Computed values

| compound | case | functional | remark | ⟨d⟩ of the stretching bonds [angstrom] |
|---|---|---|---|---|
| hydroxylated (101) face of α-cristobalite SiO<sub>2</sub> with 4.9 OH nm⁻² present as single silanols | band of the symmetric Si-N stretch of N bonded to two C and Si (mixed with the Si-C stretch of CH3 bonded to Si; symmetric N-C stretch of CH3 bonded to N; one mode per cell) at the reacting site after the step O-H* + SiMe2(NMe2)2 → O-SiMe(NMe2)2* + CH4, in-plane cell area of 1.6 nm² | PBEsol | the product may have lower forms | 1.754 |